Simulation summary

Formula  Space group  Method  Result
orthorhombic Ra2TiPoO6  Imm2  r²SCANh  net moment 0.00 μB/atom
cubic CsLaTc2O6  Fm-3m  r²SCAN+rVV10  density 7.28 g/cm³; cohesive energy 5.71 eV/atom